When the NiB (0 0 1) surface (Cmcm) (film thickness 4.5 Å) is calculated with DFT-PBEsol, the surface energy is 2.8 J/m2.

We ran DFT-PBEsol on the Pb₃SSe₂ (1 0 0) surface (Immm) (film thickness 6.4 Å) and found that its surface energy is 0.6 J/m2.

We ran hybrid DFT (HSE06) on neutral S on the Se site in ZnCd₃S₃Se (Ima2) (periodic cell with 32 atoms) and found that its computed widest gap near the Fermi level is 2.103 eV and its computed gap between filled and empty levels is 2.103 eV.

We ran DFT-PBE on a neutral Na vacancy (10-fold site) in Ag3Na5O4 (I4/mmm) (24-atom cell) and found that its mean outward shift of the defect site's first shell of neighbours is 0.050 Å and its largest shift of a host atom is 0.111 Å.

When the Ga₂In₃P₄As (0 1 0) surface (Imm2) (film thickness 6.1 Å) is calculated with DFT (r2SCAN), the ionization potential is 5.1 eV.

When WMoN2 (P-3m1) is calculated with DFT-PBEsol, the density of states within about 0.4 eV of the Fermi level is 0.445 states/eV per atom.

When Sn₂GeSiO₈ (Pm) is calculated with DFT-PBEsol, the mean distance from Sn to its 6 nearest neighbours is 2.042 Å.

When Ag₂CaP₂ (I4/mmm) is calculated with DFT-PBE, the formation energy is -0.4 eV/atom.